[rev-vdW-DF2] CHCN adsorbed on the Mo (110) facet: smallest bond length between C of the adsorbate and Mo of the surface = 2.16 angstrom, smallest bond length between N of the adsorbate and Mo of the surface = 2.10 angstrom, length of the C–H bond in the adsorbed state = 1.10 angstrom, C-C bond length of the adsorbed species = 1.45 angstrom, length of the C–N bond in the adsorbed state = 1.36 angstrom
[rev-vdW-DF2] CH₃C(CH₃)CH₃ on Mo/N-terminated β-Mo₂N(001): smallest bond length between C of the adsorbate and Mo of the surface = 2.26 angstrom, C-C bond length of the adsorbed species = 1.53 angstrom